- NbPdBiBaO6 (R3, No. 146): HSE V/N 14.4 Å3/atom
- SrCo2NbN3 (P1): r²SCAN formation energy from the elements -0.48 eV per atom
- Ge3SiO8 (P3221, No. 154): r²SCAN formation energy from the elements -2.07 eV per atom
- MnFe (R-3m), (11-20) surface: r²SCAN specific surface energy 1.95 J/m²
- scheelite VHoO4: GGA-PBEsol formation energy from the elements -3.08 eV per atom
- TcMnO3 (Pnma, No. 62): r²SCAN largest site-resolved magnetic moment 4.08 Bohr magnetons, spontaneous magnetization 0.00 T, magnetic energy difference ΔE = E_other − E_FM (lowest-energy other order) -182 meV per magnetic atom
- La6VN (P4/nmm): the learned potential PET-OMATPES, at its own relaxed structure and not DFT's MLIP-relaxed volume 30.01 Å3/atom, formation energy from a machine learning potential at its own optimized geometries -0.339 eV per atom, machine-learned force field energy above the hull of competing phases at MLFF-optimised geometries 57 meV per atom
- Cs2TeI4Cl2 (C2/m): r²SCAN bulk modulus K 9 GPa
- MgY2S4 (I-4m2, No. 119): r²SCAN+rVV10 magnetic moment per atom 0.00 μ_B/atom
- MnCo2SiO6 (P2/c, No. 13): r²SCAN+U magnetic moment per atom 0.50 μ_B/atom
- Co4FeV3(100) surface (Im-3m, No. 229): r²SCAN+rVV10 specific surface energy 3.09 J/m²
- Mn4Nb3ZrSi4 (P-62m, No. 189): LDA V/N 13.4 Å3/atom
- Co4Zr12C11N (Pmmm, No. 47): GGA-PBEsol V/N 12.7 Å3/atom
- Al3CdSb5 (C2, No. 5): r²SCAN+rVV10 calculated electronic band gap 0.46 eV
- Rh8Ba3O16 (P-4m2, No. 115): r²SCAN formation energy from the elements -1.33 eV per atom
- Ba3Fe4Zn2As4P2 (I4mm): r²SCAN D_calc 5.87 g/cm^3, E_coh per atom 3.83 eV per atom, Fermi-level density of states 0.056 per eV per atom